Computed values

compound, space group, method, result
Cs2RbCeCl6, Fm-3m, r2SCAN+U, highest pure quadrupole resonance frequency of chlorine 0.844 MHz
Cu3MgMn4O12, Im-3, r2SCAN+U, highest pure quadrupole resonance frequency of oxygen 1.49 MHz
Sc4C2PS, P-6m2, r2SCAN, highest pure quadrupole resonance frequency of sulfur 1.76 MHz
ordered Cs0.25Na0.75SrCl3, Im-3, r2SCAN+rVV10, highest pure quadrupole resonance frequency of chlorine 2.21 MHz
Sr2InSbO6, Fm-3m, r2SCAN, highest pure quadrupole resonance frequency of oxygen 1.73 MHz
Li2Ca7TlN2, Cmmm, r2SCAN, highest pure quadrupole resonance frequency of nitrogen 0.268 MHz
Rb2PaWO6, Fm-3m, r2SCAN, highest pure quadrupole resonance frequency of oxygen 0.412 MHz
Ra2AmIrO6, Fm-3m, r2SCAN, highest pure quadrupole resonance frequency of oxygen 1.41 MHz
Rb2AgLuCl6, Fm-3m, r2SCAN+rVV10, highest pure quadrupole resonance frequency of chlorine 5.82 MHz
Cs2KIrI6, Fm-3m, r2SCAN+rVV10, highest pure quadrupole resonance frequency of iodine 293 MHz
double perovskite Ba2ScSbO6, -, r2SCAN, highest pure quadrupole resonance frequency of oxygen 1.49 MHz
thiospinel CoRh2S4, Fd-3m, r2SCAN, highest pure quadrupole resonance frequency of sulfur 0.427 MHz
Cs2KCeBr6, Fm-3m, r2SCAN+U, highest pure quadrupole resonance frequency of bromine 13.5 MHz
NaAgCu2Se2, P-3m1, r2SCAN, highest pure quadrupole resonance frequency of copper 19.8 MHz; electric field gradient (EFG) Vzz at selenium nuclei -2.52 ×10²¹ V/m²; asymmetry parameter η of the Se EFG tensor 0.00
double perovskite barium erbium niobate, -, r2SCAN, highest pure quadrupole resonance frequency of oxygen 0.195 MHz
Sr2HfSnO6, Fm-3m, r2SCAN, highest pure quadrupole resonance frequency of oxygen 0.698 MHz
Ba2CdPoO6, Fm-3m, r2SCAN, highest pure quadrupole resonance frequency of oxygen 2.34 MHz
Ba2YHfO6, Fm-3m, r2SCAN, highest pure quadrupole resonance frequency of oxygen 0.728 MHz
ScAg2Ga2, R-3m, r2SCAN, highest pure quadrupole resonance frequency of gallium 13.2 MHz
Si(CN2)2, Pn-3m, r2SCAN, highest pure quadrupole resonance frequency of nitrogen 1.59 MHz